* La₂CoPdN [P4/mmm, no. 123]: DFT-r2SCAN elastic stiffness constant C11 167 GPa, elastic stiffness constant C12 66.3 GPa, elastic stiffness constant C13 51.1 GPa, elastic stiffness constant C33 251 GPa, elastic stiffness constant C44 21.8 GPa, elastic stiffness constant C66 42.8 GPa
* Ra2LuTaO6 [Fm-3m]: r²SCAN shifted to the HSE06 gap direct-transition absorption onset at α = 10 × 10⁴ cm⁻¹ 5.37 eV, direct optical absorption coefficient α at λ = 589 nm 0.00 per μm, ideal solar cell efficiency η (thickness L = 0.5 μm, direct absorption) 0.0 %
* Zr₆RhPt [R-3, no. 148]: DFT-r2SCAN Zr 4d projected DOS at the Fermi level (states/eV per Zr atom) 1.13, Rh 4d projected DOS at the Fermi level (states/eV per Rh atom) 0.52, Pt 5d projected DOS at the Fermi level (states/eV per Pt atom) 0.25
* Tl₂(PF₆)Cl [R-3m, no. 166]: DFT-r2SCAN E_f -2.37 eV atom⁻¹
* BaCuAlGe₂ [I-4m2, no. 119]: DFT-r2SCAN worst-axis resistivity scaling figure of merit ρ0 × λ 44.2 ×10⁻¹⁶ Ω m²
* CoSn₂V₃(PO₄)₆ [P1, no. 1]: r²SCAN+U CBM effective mass 37.00 m0
* GaAlCrF₆ [C2, no. 5]: r²SCAN+U avg. Bader vol. (Ga) 24.2 Å³, avg. Bader vol. (Al) 3.0 Å³, avg. Bader vol. (Cr) 11.5 Å³, avg. Bader vol. (F) 15.5 Å³
* LaPO₄ (lanthanum phosphate) [I4₁/a, no. 88]: DFT-r2SCAN electron density-of-states effective mass 43 m0, 300 K effective density of conduction-band states NC 7e+21 cm^-3, energy offset of the second conduction band from the first 0.00 eV, effective mass (holes) 3.4 m0, density of states effective mass of holes 8.0 m0, effective valence band density of states (300 K) 5.7e+20 cm^-3
* Zn₂Ga [Cmcm, no. 63]: DFT-r2SCAN volume 15.8 Å³/atom
* Fe₄GeAs₃ [Pm, no. 6]: DFT-r2SCAN avg. Bader vol. (Fe) 11.0 Å³, avg. Bader vol. (Ge) 15.9 Å³, avg. Bader vol. (As) 17.3 Å³
* TiSb (titanium monoantimonide) [P2₁3, no. 198]: DFT-r2SCAN lightness in the CIE L*a*b* color space 74, a* coordinate in CIELAB color space 4, b* 2, C* 4
* Rb₃Tl₃CaCl₈ [R-3m, no. 166]: r²SCAN+rVV10 main component Vzz of the EFG tensor at Rb 2.79 ×10²¹ V/m², quadrupole asymmetry parameter for rubidium 0.88, size of the Rb NMR quadrupolar coupling CQ 9.00 MHz, highest ν_NQR(Rb) 5.04 MHz, main component Vzz of the EFG tensor at Tl 5.56 ×10²¹ V/m², quadrupole asymmetry parameter for thallium 0.50
* Zr2CBi [R-3m]: DFT-r2SCAN imaginary part of the dielectric constant due to interband transitions at 3 eV 9.5, imaginary part of the dielectric constant due to interband transitions at 5 eV 12
* IrB₃ [P6₃/mmc, no. 194]: DFT-r2SCAN ⟨q_Bader⟩(Ir) -0.04 e, ⟨q_Bader⟩(B) 0.01 e
* C₁₈H₁₁BrCl₂N₂O [P-1, no. 2]: r²SCAN+rVV10 ΔE_hull 329 meV per atom, cohesive energy (E_coh) 5.20 eV atom⁻¹, mass per unit volume 1.76 g cm⁻³
* Sb₂O₅ (antimony pentoxide) [Cmcm, no. 63]: DFT-r2SCAN energy separation ΔE to the next valence band 0.81 eV
* Li₂Nd₂Ge₃ [Cmcm, no. 63]: DFT-r2SCAN volume-normalized absorption cross section of a small nanosphere in water (400–700 nm) 12 μm²/μm³, volume-normalized absorption cross section of a small nanosphere in water (700–1350 nm) 5.6 μm²/μm³
* BaAgPuO5 [C2/c]: r²SCAN shifted to the HSE06 gap refractive index in the long-wavelength limit 2.28, electronic dielectric constant 5.20, refractive index n (λ = 589 nm) 2.63, birefringence Δn at long wavelengths 0.114, Δn at 589 nm 0.369, direct-transition absorption onset at α = 1 × 10⁴ cm⁻¹ 2.27 eV
* V₇Au [I4/mmm, no. 139]: DFT-r2SCAN E_f -0.05 eV atom⁻¹
* K₂Cd₂SeS₂ [C2/m, no. 12]: DFT-HSE06 calculated bandgap energy 1.78 eV
* B2 ZrRu [Pm-3m, no. 221]: DFT-r2SCAN NN Zr–Ru separation 2.82 Å
* Ni3RhPt4 [I4/mmm]: DFT-r2SCAN volume-normalized absorption cross section of a small nanosphere in water (400–700 nm) 11 μm²/μm³, volume-normalized absorption cross section of a small nanosphere in water (700–1350 nm) 2.6 μm²/μm³
* GaOCl (gallium oxychloride) [Pmmn, no. 59]: r²SCAN+rVV10 volume 15.9 Å³/atom
* Zr₃Al₅ [Cmcm, no. 63]: DFT-r2SCAN volume 18.3 Å³/atom